Computed values

Within r2SCAN meta-GGA, the 119Sn Mössbauer spectrum of Y4PdSn8 (space group Pmm2) is found to have an average isomer shift relative to CaSnO3 or SnO2 of 2.07 mm/s.
Within r²SCAN+U, AgMo3O4(PO4)3 (space group P-1) is found to have a total magnetic moment per atom of 0.0 Bohr magnetons per atom.